Simulation summary

formula & symmetry & method & average volume per atom [Å³/atom] \\
\hline
MgZn$_6$Ga$_6$ intermetallic & Immm & DFT-r2SCAN & 16.6 \\